r2SCAN+rVV10 with HSE06 band edges gives a Nb-for-W substitution (Nb(W)) in hexagonal tungsten disulfide [No. 187] (site 1a at 0 0 0) (remark: further charges may be stable) a (1-/0) charge transition level above the VBM of 0.12 eV and a (1-/0) charge transition level below the CBM of 1.56 eV.
r2SCAN with HSE06 band edges predicts that an Al-on-Si antisite (Al(Si)) in andalusite (Al2SiO5) has a (1-/0) charge transition level above the VBM of 2.02 eV and a (1-/0) charge transition level below the CBM of 4.80 eV.
r2SCAN with HSE06 band edges predicts that O on P's site in IrP2 [P21/c] (site 4e at 0.34 0.62 0.13) (remark: further charges may be stable) has a (0/1+) charge transition level above the VBM of 0.78 eV and a (0/1+) charge transition level below the CBM of 0.39 eV.
HSE06 predicts that an Al-for-Sn substitution (Al(Sn)) in orthorhombic calcium orthostannate [No. 55] (remark: further charges may be stable) has a (1+/2+) charge transition level above the VBM of 0.73 eV, a (1+/2+) charge transition level below the CBM of 3.80 eV, a (1-/1+) charge transition level above the VBM of 1.22 eV and a (1-/1+) charge transition level below the CBM of 3.32 eV.
HSE06 predicts that a N-for-S substitution (N(S)) in orthorhombic lithium orthothioborate [No. 62] (site 8d at 0.08 0.59 0.24) has a (0/1+) charge transition level above the VBM of 0.98 eV, a (0/1+) charge transition level below the CBM of 3.16 eV, a (1-/0) charge transition level above the VBM of 1.62 eV and a (1-/0) charge transition level below the CBM of 2.51 eV.
r2SCAN with HSE06 band edges predicts that a N-for-S substitution (N(S)) in triclinic Ba2 Na2 O2 S4 U1 [No. 2] (site 2i at 0.1 0.2 0.62) has a (0/1+) charge transition level above the VBM of 0.32 eV, a (0/1+) charge transition level below the CBM of 2.24 eV, a (1-/0) charge transition level above the VBM of 0.86 eV and a (1-/0) charge transition level below the CBM of 1.70 eV.
PBE0 predicts that a C–Zr defect pair (C(O)–Zr(Ga)) in monoclinic gallium oxide has a (1-/1+) charge transition level above the VBM of 3.64 eV.
HSE06 gives a Cl-for-O substitution (Cl(O)) in orthorhombic ordered Ba0.25Sr0.75O [No. 65] (site 4i at 0 0.26 0) a (0/1+) charge transition level above the VBM of 4.16 eV and a (0/1+) charge transition level below the CBM of 0.01 eV.
r2SCAN with HSE06 band edges gives a Be vacancy (V(Be)) in monoclinic beryllium diphosphide [No. 15] (site 8f at 0.08 0.19 0.08) (remark: further charges may be stable) a (2-/1-) charge transition level above the VBM of 1.47 eV and a (2-/1-) charge transition level below the CBM of 0.08 eV.
r²SCAN predicts that Ge on Y's site next to Ge on Y's site in cubic Y2O3 [Ia-3] (remark: some electrons of Ge_Y–Ge_Y(-4) may be the host's own; the host may rearrange around Ge_Y–Ge_Y(-4)) has a (4-/2-) charge transition level above the VBM of 4.42 eV.
r2SCAN with HSE06 band edges gives an interstitial H atom (H(i)) in monoclinic O17 P6 Sr2 [No. 4] a (1-/1+) charge transition level above the VBM of 3.96 eV and a (1-/1+) charge transition level below the CBM of 3.52 eV.
r2SCAN with HSE06 band edges gives Cl on O's site in Ag2O3 [Fdd2] (site 8a at 0 0 0.09) (remark: further charges may be stable) a (0/1+) charge transition level above the VBM of 1.68 eV and a (0/1+) charge transition level below the CBM of 0.07 eV.
HSE06 predicts that an interstitial Li atom (Li(i)) in antifluorite sodium selenide has a (0/1+) charge transition level above the VBM of 2.96 eV and a (0/1+) charge transition level below the CBM of 0.09 eV.
r2SCAN with HSE06 band edges gives a S-on-Cd antisite (S(Cd)) in cubic ordered Cd0.25Zn0.75S [No. 215] a (1+/2+) charge transition level above the VBM of 0.26 eV, a (1+/2+) charge transition level below the CBM of 2.67 eV, a (0/1+) charge transition level above the VBM of 0.87 eV, a (0/1+) charge transition level below the CBM of 2.07 eV, a (1-/0) charge transition level above the VBM of 1.93 eV and a (1-/0) charge transition level below the CBM of 1.01 eV.
DD-RSH-CAM predicts that a F-on-O antisite (F(O)) in orthorhombic Ba2 C2 F3 O6 Y1 [No. 60] (site 8d at 0.09 0.48 0.89) (remark: further charges may be stable) has a (1-/1+) charge transition level above the VBM of 5.96 eV and a (1-/1+) charge transition level below the CBM of 4.17 eV.
HSE06 gives a Cl-for-O substitution (Cl(O)) in tetragonal ordered Hf0.25Zr0.75O2 [No. 121] (site 8i at 0.25 0.25 0.85) a (1-/1+) charge transition level above the VBM of 5.03 eV and a (1-/1+) charge transition level below the CBM of 0.81 eV.
r2SCAN with HSE06 band edges gives Er on Cu's site in Cu6Zn3Sn3Se4S8 [Cm] (site 4b at 0.34 0.24 0.67) (remark: further charges may be stable; 4f levels left out) a (0/2+) charge transition level above the VBM of 0.84 eV and a (0/2+) charge transition level below the CBM of 0.09 eV.
HSE06 predicts that substitutional praseodymium on the copper site in Cu₂MgTiS₄ [I-42m] (remark: further charges may be stable; 4f levels left out) has a (1+/2+) charge transition level above the VBM of 1.09 eV, a (1+/2+) charge transition level below the CBM of 0.85 eV, a (0/1+) charge transition level above the VBM of 1.41 eV and a (0/1+) charge transition level below the CBM of 0.53 eV.
r2SCAN with HSE06 band edges gives a Sn vacancy (V(Sn)) in olivine-type Mg2SnS4 (remark: further charges may be stable) a (0/2+) charge transition level above the VBM of 1.65 eV, a (0/2+) charge transition level below the CBM of 1.59 eV, a (2-/0) charge transition level above the VBM of 2.27 eV, a (2-/0) charge transition level below the CBM of 0.97 eV, a (4-/3-) charge transition level above the VBM of 2.83 eV and a (4-/3-) charge transition level below the CBM of 0.41 eV.
HSE06 predicts that a N-for-O substitution (N(O)) in monoclinic Li3 O6 Sb1 Zn2 [No. 12] (site 8j at 0.23 0.34 0.74) has a (0/1+) charge transition level above the VBM of 0.92 eV, a (0/1+) charge transition level below the CBM of 3.63 eV, a (1-/0) charge transition level above the VBM of 1.77 eV and a (1-/0) charge transition level below the CBM of 2.77 eV.
DD-RSH-CAM predicts that a Nb-for-Zr substitution (Nb(Zr)) in orthorhombic PZT 20/80 [No. 35] (remark: further charges may be stable) has a (0/1+) charge transition level above the VBM of 3.24 eV and a (0/1+) charge transition level below the CBM of 0.68 eV.
r2SCAN with HSE06 band edges predicts that Eu on Sr's site in SrBe2N2 [I4/mcm] has a (0/1+) charge transition level above the VBM of 1.45 eV and a (0/1+) charge transition level below the CBM of 1.62 eV.
r2SCAN with HSE06 band edges predicts that an As vacancy (V(As)) in rhombohedral boron subarsenide [No. 166] has a (0/1+) charge transition level above the VBM of 1.61 eV, a (0/1+) charge transition level below the CBM of 1.79 eV, a (1-/0) charge transition level above the VBM of 2.67 eV, a (1-/0) charge transition level below the CBM of 0.73 eV, a (2-/1-) charge transition level above the VBM of 2.96 eV and a (2-/1-) charge transition level below the CBM of 0.45 eV.
HSE06 gives an Al-for-Zn substitution (Al(Zn)) in monoclinic silver zinc gallium telluride AgZnGaTe3 [No. 8] a (0/1+) charge transition level above the VBM of 0.96 eV and a (0/1+) charge transition level below the CBM of 0.01 eV.